First-principles data

MS0 run on Mo3Se4 (space group R-3), W substituting for Mo, 1 in 12 (remark: doubtful: it includes the strain energy of another functional's geometry) finished: substitutional energy = 0.46 eV
DFT (PBEsol) run on delafossite ScCuO₂ (space group No. 166), Al_Sc center, 1 out of 7 finished: substitutional energy = 1.66 eV
r2SCAN+rVV10 run on Cs₅AuAs₂ (space group No. 166), Ni_Au center, 1 out of 4 (remark: doubtful: the run may have ended in a false, metastable or unconverged electronic or spin state) finished: substitutional energy = 1.44 eV
OFR2 run on Sc₇Si₂Te₂ (space group No. 44), In_Si center, 1 out of 6 (remark: doubtful: it includes the strain energy of another functional's geometry) finished: substitutional energy = 1.00 eV